Computed values

formula	space group	system	functional	remark	result	measured
Rb2SeBr4	I4/mmm	-	SG4	-	elastic constant C13 4.57 GPa; elastic constant C33 15.51 GPa; elastic constant C44 4.58 GPa; Poisson's ratio (Hill average) 0.244; longitudinal speed of sound in a polycrystal 2.062 km/s; transverse speed of sound in a polycrystal 1.200 km/s	-
double perovskite Ba2CdWO6	-	-	LDA	-	calculated smallest direct gap 3.172 eV	-
Zr3W3Ge2Si	P-62m	-	r2SCAN	-	calculated band gap 0.00 eV	-
MgGa2TeSe3	P1	-	r2SCAN	-	volume 27.4 Å³/atom	-
SnGeSi6	P-42m	+1.2% biaxial strain in the (001) plane	r2SCAN	without LO-TO splitting	highest zone-center phonon frequency 465 cm-1	-
Ga3AlAs2Sb2	P3m1	-	PBEsol	-	formation energy -0.20 eV/atom	-
rhombohedral indium monoselenide	-	-1.2% biaxial strain in the (0001) plane	r²SCAN+D3(BJ)	-	lowest optical phonon at the zone centre (negative if imaginary) 40.57 cm⁻¹	-
RbMgH2F	P4/mmm	-	PBEsol	-	hole mass (harmonic mean over directions) 0.608 m_e; shear modulus (Hill average) 35.67 GPa; Young's modulus (Hill average) 84.68 GPa; elastic constant C11 70.93 GPa; elastic constant C12 25.34 GPa	-
zinc blende ZnTe	-	+4.5% shear strain between [001] and [110]	PBEsol	doubtful	static dielectric constant 11.6	unstrained ZnTe (cubic, F-43m): static permittivity = 10.4 (300 K)
famatinite Cu3SbS4	I-42m	-1% uniaxial strain along [100]	HSE06	-	energy relative to the unstrained cell 0.307 meV/atom; uniaxial stress, positive in tension -0.498 GPa	-
La2Ni2GaAs	P-6m2	-	r2SCAN	-	resistivity from phonons at 300 K (in the basal plane) 57.51 μΩ cm; resistivity from phonons at 300 K (along c) 184.4 μΩ cm; electron-phonon coupling constant λ 0.723; electrons' mean free path at 300 K 2.507 nm	-
Nb2Si	I4/mcm	-	PBEsol	-	phonon-limited resistivity at 300 K 40.4 μΩ cm	-